- TiAuAl (space group I4mm), (110) surface, 8.3 Å film: rVV10+SOC work function φ 4.50 eV
- NiSi, (001) film, ~11 Å thick: LDA work function φ 4.63 eV
- TiTa2W2Mo4 (space group #12), (100)-oriented surface, t_film = 19.2 Å: PBEsol work function φ 4.36 eV
- Ni7In3 (space group C2/m), (100) surface, 19.5 Å film: BLYP work function φ 3.84 eV
- TiV2 (space group P63/mmc), (10-10) surface, 4.3 Å film: r2SCAN work function φ 4.01 eV
- Au3Ag6In2 (space group #12), (100)-oriented surface, t_film = 8.7 Å: HSE12s work function φ 4.18 eV
- WRu3 (space group #139), (100)-oriented surface, t_film = 9.5 Å: PBEsol work function φ 4.78 eV
- KScRu2O6 (space group Imm2), (100) surface, 5.6 Å film: BEEF-vdW work function φ 4.07 eV
- Fe4Rh5Zn (space group P4/mmm), (110) surface, 4.2 Å film: HSEsol work function φ 4.62 eV
- VRu3 (space group #194), (0001)-oriented surface, t_film = 8.4 Å: HSE06 work function φ 4.54 eV
- WMoS3Se, Br substituting for Se in a sheet, 1 in 6: r2SCAN (remark: doubtful) work function φ 3.92 eV
- Fe3As (space group #194), (0001)-oriented surface, t_film = 6.3 Å: LDA work function φ 4.47 eV